DFT results

formula	symmetry	case	experiment	method	remark	result
Ag2Pd5As	I4/mmm	-2.25% equibiaxial strain in (110), other strain components zero	-	r2SCAN-L	-	density of states within about 0.2 eV of the Fermi energy 0.460 states/eV per atom
Co2NiIrAl4	Pmm2	-	-	PBEsol	-	incompressibility 197 GPa
Pt2Lu2O7	Fd-3m	(111)-plane biaxial strain: -3.6%	-	r2SCAN	-	theoretical lowest direct bandgap 2.205 eV
Ga2Hf3	P4/mbm	-	-	r2SCAN	-	density ρ 11.73 g/cc; average nearest-neighbour interatomic distance 2.682 Å; lattice parameter a 7.226 Å; lattice parameter c 3.660 Å; mean Ga-site bond distance (CN = 9) 2.798 Å
lanthanum cobalt oxide (LaCoO3)	P4/mbm	-	LaCoO3 (phase not stated): saturation moment per atom = 0.12 μB (10 K, tensile-strained epitaxial film on LSAT(110), magnetization curve)	PBEsol	-	magnetic moment per atom 0.27 μB per atom
Dy2MgS3	P-3m1	-	-	PET-OMat-S (machine-learned potential)	-	GH 41.46 GPa; aggregate Young's modulus Y (VRH) 106.7 GPa; single-crystal elastic constant C11 130.5 GPa; single-crystal elastic constant C12 56.20 GPa; single-crystal elastic constant C13 62.64 GPa; single-crystal elastic constant C33 127.4 GPa
Ga6Co5Fe	Immm	-	-	PBEsol	-	density of states within about 0.4 eV of the Fermi energy 0.534 states/eV per atom
In2CS	I-42d	+1.5% uniaxial strain along [110]	-	HSE06	-	theoretical lowest direct bandgap 1.494 eV; optical transition energy (median) 5.877 eV; strain energy 1.536 meV/atom; uniaxial stress (tension positive) 1.543 GPa
CrNb2N3	I4/mmm	-	-	PET-OMat-S (machine-learned potential)	-	incompressibility 270 GPa
Ga2NiMg6	P-62m	-	-	MS1	doubtful	density of states within about 0.2 eV of the Fermi energy 0.356 states/eV per atom
Ni5Li	R32	-	-	MACE-MPA-0 (machine-learned potential)	-	incompressibility 150 GPa
Ni7Ta	Fm-3m	-	-	EAM (force field)	-	frequency of the lowest Γ-point optical mode (negative values denote imaginary frequencies) 114.9 cm^-1
C14H12N2O4	P-1	at 1.5 gigapascals	-	HSE06+D3(BJ)	doubtful: the cell's symmetry or starting geometry may have kept it from a lower structure	electron effective mass 2.19 m0
Sc2HfNiCu2Al3	Amm2	-	-	r2SCAN	-	atomic volume 16.1 Å³ per atom
MnCdSe2	Cm	(001)-plane biaxial strain: +1.6%	-	PBEsol	-	magnetic moment per atom 0.00 μB per atom
infinite-layer NiLaO2	-	-	-	AM05+U	doubtful	largest local magnetic moment (spin contribution) 0.000 μB